DFT results

| Compound | Case | Functional | Remark | Result |
|---|---|---|---|---|
| short-circuited Pd(111)/wurtzite Ga₀.₆₇Sc₀.₃₃N(0001)/Pd(111) capacitor | MFM stack with abrupt interfaces, single-domain FE of 8 cation layers, lower-fraction cation in ordered zigzag chains, FCC palladium strained to the FE lattice | PBEsol on r2SCAN+rVV10 geometries | not checked against measurements | out-of-plane electric field in the film (negative if it opposes the polarization) -0.8 MV/cm |
| short-circuited W(110)/wurtzite Al₀.₆₇Sc₀.₃₃N(0001)/W(110) capacitor | 8 cation planes thick, ordered alloy with zigzag chains of the rarer cation, bcc W strained to fit the film, abrupt single-domain model, with 1/3 N added for each outermost cation at its top interface, polarized toward the top interface | TASK on r2SCAN+rVV10 geometries | not checked against measurements | out-of-plane electric field in the film (negative if it opposes the polarization) 3.9 MV/cm |
| a shorted capacitor of polar (Pca21) Hf0.5Zr0.5O2 (001) between Zr-ended ZrB2(0001) electrodes | 8 cation planes thick, ordered alloy, AlB2-type ZrB2 strained to fit the film, abrupt single-domain model, polarization counted from cubic fluorite | r2SCAN+rVV10 | not checked against measurements; the film became distorted at an interface | out-of-plane electric field in the film (negative if it opposes the polarization) -4.1 MV/cm |
| a shorted capacitor of polar (Pca21) ZrO2 (001) between Ti(0001) electrodes | 8 cation planes thick, hcp Ti strained to fit the film, abrupt single-domain model, polarization counted from cubic fluorite | RPBE on r2SCAN+rVV10 geometries | not checked against measurements; the film became distorted at an interface | out-of-plane electric field in the film (negative if it opposes the polarization) -1.7 MV/cm |
| short-circuited WSi₂(110)/ZrO₂(001)/WSi₂(110) capacitor with a ferroelectric Pca2_1 film | 8 cation planes thick, tetragonal WSi2 strained to fit the film, abrupt single-domain model, polarization counted from cubic fluorite | TASK on r2SCAN+rVV10 geometries | not checked against measurements; the electrode is strained by up to 7.2% | out-of-plane electric field in the film (negative if it opposes the polarization) 6.7 MV/cm |
| Ru/o-Hf₀.₅Zr₀.₅O₂/Ru stack in short circuit ((111)-oriented Pca2_1 film, (0001)-oriented metal) | N = 6 cation planes, ordered solid solution, hcp Ru coherently strained to the film, abrupt single-domain slab, P measured from cubic Fm-3m fluorite, one monolayer of Mo in place of the top electrode's first plane, polarized away from the top interface | PBEsol on r2SCAN+rVV10 geometries | not checked against measurements | out-of-plane electric field in the film (negative if it opposes the polarization) 5.3 MV/cm |
| metal-ferroelectric-metal stack of (111)-oriented Pca2_1 Hf₀.₅Zr₀.₅O₂ and Pt(111) electrodes at zero bias | 6 cation planes thick, ordered alloy, fcc Pt strained to fit the film, abrupt single-domain model, polarization counted from cubic fluorite, with 1/2 O added and 1/2 H added for each outermost cation at its top interface, polarized toward the top interface | r2SCAN+rVV10 | not checked against measurements; an electrode reconstructed | out-of-plane electric field in the film (negative if it opposes the polarization) 1.8 MV/cm |
| Mo/o-Hf₀.₅Zr₀.₅O₂/Mo stack in short circuit ((001)-oriented Pca2_1 film, (110)-oriented metal) | 8 cation planes thick, ordered alloy, bcc Mo strained to fit the film, abrupt single-domain model, polarization counted from cubic fluorite, with Hf in place of all the outermost cations at its top interface, polarized away from the top interface | LDA on r2SCAN+rVV10 geometries | not checked against measurements | out-of-plane electric field in the film (negative if it opposes the polarization) 0.5 MV/cm |
| metal-ferroelectric-metal stack of (111)-oriented Pca2_1 Hf₀.₅Zr₀.₅O₂ and Rh(111) electrodes at zero bias | ferroelectric: ordered alloy, 10 cation layers, single domain, electrodes: FCC Rh strained to the ferroelectric, interfaces: abrupt, polarization reference: cubic fluorite | LDA on r2SCAN+rVV10 geometries | not checked against measurements | out-of-plane electric field in the film (negative if it opposes the polarization) 0.3 MV/cm |
| Ir(001)/P4mm-PbTiO₃(001)/Ir(001) junction in short circuit | film of 16 cation layers, bottom termination TiO₂, top termination PbO, face-centred cubic Ir electrodes matched to the film lattice, ideal abrupt interfaces, single-domain, P directed away from the bottom interface | RPBE on r2SCAN+rVV10 geometries | not checked against measurements | out-of-plane electric field in the film (negative if it opposes the polarization) 0.8 MV/cm |
| W/o-ZrO₂/W stack in short circuit ((001)-oriented Pca2_1 film, (110)-oriented metal) | 8 cation planes thick, bcc W strained to fit the film, abrupt single-domain model, polarization counted from cubic fluorite, with 1 O removed for each outermost cation at its top interface, polarized away from the top interface | PBEsol on r2SCAN+rVV10 geometries | not checked against measurements | out-of-plane electric field in the film (negative if it opposes the polarization) 3.3 MV/cm |
| Ir/o-ZrO₂/Ir stack in short circuit ((001)-oriented Pca2_1 film, (111)-oriented metal) | 8 cation monolayers, single-domain state, abrupt contacts to face-centred cubic Ir strained onto the film, P defined relative to centrosymmetric cubic fluorite | LDA on r2SCAN+rVV10 geometries | not checked against measurements; the electrode is strained by up to 6.2% | out-of-plane electric field in the film (negative if it opposes the polarization) 0.0 MV/cm |
| short-circuited RuAl(110)/Hf₀.₅Zr₀.₅O₂(001)/RuAl(110) capacitor with a ferroelectric Pca2_1 film | 8 cation planes thick, ordered alloy, CsCl-type RuAl strained to fit the film, abrupt single-domain model, polarization counted from cubic fluorite, with 1/2 O added and 1/2 H added for each outermost cation at its top interface, polarized toward the top interface | LDA on r2SCAN+rVV10 geometries | not checked against measurements | out-of-plane electric field in the film (negative if it opposes the polarization) 1.4 MV/cm |
| TaC/Al₀.₇₅Y₀.₂₅N/TaC stack in short circuit ((0001)-oriented wurtzite film, C-terminated (111) electrodes) | thickness = 8 cation planes, lower-concentration cation in ordered zigzag chains, misfit strain applied to the rock-salt TaC electrodes, abrupt interfaces and a single domain assumed | TASK on r2SCAN+rVV10 geometries | not checked against measurements; the electrode is strained by up to 6.2% | out-of-plane electric field in the film (negative if it opposes the polarization) 5.9 MV/cm |
| monoclinic P21/c Hf₀.₅Zr₀.₅O₂ (001) sandwiched between N-terminated TiN(111) electrodes under short-circuit conditions | 8 cation planes thick, ordered alloy, clamped to the polar phase's lattice, twofold axis a along the polar phase's long axis, rock-salt TiN strained to fit the film, abrupt single-domain model | RPBE on r2SCAN+rVV10 geometries | not checked against measurements; an electrode reconstructed | out-of-plane electric field in the film (magnitude) 0.6 MV/cm |
| slab of Pca2_1 Hf₀.₅Zr₀.₅O₂(001) in contact on both sides with the Si face of short-circuited CoSi₂(001) electrodes | 8 cation planes thick, ordered alloy, fluorite-type CoSi2 strained to fit the film, abrupt single-domain model, polarization counted from cubic fluorite, with 1 O added for each outermost cation at its top interface, polarized toward the top interface | RPBE on r2SCAN+rVV10 geometries | not checked against measurements; the electrode is strained by up to 5.1%; an electrode reconstructed | out-of-plane electric field in the film (negative if it opposes the polarization) -1.6 MV/cm |
| short-circuited SrVO₃(001)/wurtzite GaN(0001)/SrVO₃(001) capacitor with SrO-terminated electrodes | cubic-phase perovskite SrVO₃ strained onto a film of 8 cation planes, atomically abrupt contacts, single-domain state | PBEsol on r2SCAN+rVV10 geometries | not checked against measurements; an electrode reconstructed; sensitive to spin; carriers spilled into the film in r2SCAN+rVV10, so barriers and fields reflect a pinned band edge, not the interface | out-of-plane electric field in the film (negative if it opposes the polarization) -15.3 MV/cm |
| Rh(001)/P4mm-KNbO₃(001)/Rh(001) junction in short circuit | monodomain ferroelectric of 16 cation planes, NbO₂ facing the bottom electrode and KO the top, fcc Rh epitaxially strained to it, atomically sharp interfaces, up-polarized after the down state reversed spontaneously | TASK on r2SCAN+rVV10 geometries | not checked against measurements; a band edge is near the Fermi level in r2SCAN+rVV10, so carriers may spill into the film | out-of-plane electric field in the film (negative if it opposes the polarization) -0.5 MV/cm |
| Ru/o-HfO₂/Ru stack in short circuit ((111)-oriented Pca2_1 film, (0001)-oriented metal) | 6 cation planes thick, hcp Ru strained to fit the film, abrupt single-domain model, polarization counted from cubic fluorite, with 1/2 O added and 1/2 H added for each outermost cation at its top interface, polarized away from the top interface | LDA on r2SCAN+rVV10 geometries | not checked against measurements | out-of-plane electric field in the film (negative if it opposes the polarization) -1.2 MV/cm |
| Al(001)/P4mm-PbZr₀.₅Ti₀.₅O₃(001)/Al(001) junction in short circuit | 16 cation planes thick, ending in (Zr,Ti)O2 below and PbO above, ordered alloy, fcc Al strained to fit the film, abrupt single-domain model, polarized toward the top interface | PBEsol on r2SCAN+rVV10 geometries | not checked against measurements; an electrode reconstructed; carriers spilled into the film in r2SCAN+rVV10, so barriers and fields reflect a pinned band edge, not the interface | out-of-plane electric field in the film (negative if it opposes the polarization) 2.7 MV/cm |
| a shorted capacitor of polar (Pca21) ZrO2 (111) between Pd(111) electrodes | 6 cation planes thick, fcc Pd strained to fit the film, abrupt single-domain model, polarization counted from cubic fluorite | LDA on r2SCAN+rVV10 geometries | not checked against measurements | out-of-plane electric field in the film (negative if it opposes the polarization) -1.0 MV/cm |
| a shorted capacitor of polar (Pca21) Hf0.5Zr0.5O2 (001) between N-ended MoN(0001) electrodes | 8 cation planes thick, ordered alloy, NiAs-type MoN strained to fit the film, abrupt single-domain model, polarization counted from cubic fluorite | LDA on r2SCAN+rVV10 geometries | not checked against measurements; the electrode is strained by up to 8.1%; an electrode reconstructed | out-of-plane electric field in the film (negative if it opposes the polarization) 3.7 MV/cm |
| TiN/Al₀.₆₇Sc₀.₃₃N/TiN stack in short circuit ((0001)-oriented wurtzite film, Ti-terminated (111) electrodes) | 8 cation planes thick, ordered alloy with zigzag chains of the rarer cation, rock-salt TiN strained to fit the film, single domain, with 1/3 F added for each outermost cation at its top interface, polarized toward the top interface | PBEsol on r2SCAN+rVV10 geometries | not checked against measurements; the electrode is strained by up to 5.6% | out-of-plane electric field in the film (negative if it opposes the polarization) 3.4 MV/cm |
| slab of Pca2_1 HfO₂(001) in contact on both sides with the Ni face of short-circuited NiSi₂(001) electrodes | ferroelectric: 8 cation layers, single domain, electrodes: fluorite-type NiSi₂ strained to the ferroelectric, interfaces: abrupt, polarization reference: cubic fluorite | LDA on r2SCAN+rVV10 geometries | not checked against measurements; the electrode is strained by up to 6.7% | out-of-plane electric field in the film (negative if it opposes the polarization) 2.9 MV/cm |
| short-circuited Pd(001)/wurtzite Al₀.₆₇Sc₀.₃₃N(0001)/Pd(001) capacitor | MFM stack with abrupt interfaces, single-domain FE of 8 cation layers, lower-fraction cation in ordered zigzag chains, FCC palladium strained to the FE lattice | TASK on r2SCAN+rVV10 geometries | not checked against measurements; the electrode is strained by up to 6.7%; an electrode reconstructed | out-of-plane electric field in the film (negative if it opposes the polarization) -3.6 MV/cm |
| shorted capacitor of wurtzite AlN (0001) on Pt(111) and under Ti-ended TiN(111) | 8 cation planes thick, fcc Pt and rock-salt TiN strained to fit the film, abrupt single-domain model, polarized away from the top interface | LDA on r2SCAN+rVV10 geometries | not checked against measurements | out-of-plane electric field in the film (negative if it opposes the polarization) 6.4 MV/cm |
| MFM capacitor at V = 0 (film: Pca21 HfO₂ (001), both electrodes: TiN (111) with Ti termination) | 8 cation planes thick, rock-salt TiN strained to fit the film, abrupt single-domain model, polarization counted from cubic fluorite, with 1 O removed for each outermost cation at its top interface, polarized away from the top interface | TASK on r2SCAN+rVV10 geometries | not checked against measurements | out-of-plane electric field in the film (negative if it opposes the polarization) -0.5 MV/cm |
| MFM capacitor at V = 0 (film: Pca21 Hf₀.₅Zr₀.₅O₂ (001), both electrodes: NbN (111) with Nb termination) | thickness: 8 cation planes, alloy: ordered, electrodes: NbN (B1) strained to the film, model: abrupt single-domain, P reference: cubic fluorite | PBEsol on r2SCAN+rVV10 geometries | not checked against measurements; an electrode reconstructed; a band edge may be pinned at the Fermi level | out-of-plane electric field in the film (negative if it opposes the polarization) -2.4 MV/cm |
| a shorted capacitor of tetragonal (P4mm) BaTiO3 (001) between IrO2-ended SrIrO3(001) electrodes | 17 cation planes thick, ending in BaO, cubic perovskite SrIrO3 strained to fit the film, abrupt single-domain model | self-consistent HSE06 on r2SCAN+rVV10 geometries | not checked against measurements; a band edge is near the Fermi level in r2SCAN+rVV10, so carriers may spill into the film; a hybrid is unreliable in the metal | out-of-plane electric field in the film (negative if it opposes the polarization) -2.3 MV/cm |
| short-circuited Cr(001)/wurtzite AlN(0001)/Cr(001) capacitor | sharp-interface monodomain model, 8 cation planes, Cr (bcc, Im-3m) strained to the film's in-plane cell | PBEsol on r2SCAN+rVV10 geometries | not checked against measurements; sensitive to spin | out-of-plane electric field in the film (negative if it opposes the polarization) 0.1 MV/cm |
| a shorted capacitor of tetragonal (P4mm) BaTiO3 (001) on SrO-ended SrRuO3(001) and under Ir(001) | 17 cation planes thick, ending in TiO2, cubic perovskite SrRuO3 and fcc Ir strained to fit the film, abrupt single-domain model, polarized away from the top interface | PBEsol on r2SCAN+rVV10 geometries | not checked against measurements; sensitive to spin; a band edge is near the Fermi level in r2SCAN+rVV10, so carriers may spill into the film | out-of-plane electric field in the film (negative if it opposes the polarization) -1.0 MV/cm |
| MFM capacitor at V = 0 (film: Pca21 Hf₀.₅Zr₀.₅O₂ (001), both electrodes: IrO₂ (100) with O termination) | 8 cation planes thick, ordered alloy, rutile IrO2 strained to fit the film, abrupt single-domain model, polarization counted from cubic fluorite, with 1/2 O removed and 1/2 F added for each outermost cation at its top interface, polarized away from the top interface | RPBE on r2SCAN+rVV10 geometries | not checked against measurements | out-of-plane electric field in the film (negative if it opposes the polarization) -6.4 MV/cm |